Computed values

With GGA-PBEsol, we obtain for SnTi5N8 [R-3m] an average electron effective mass of 0.44 mₑ.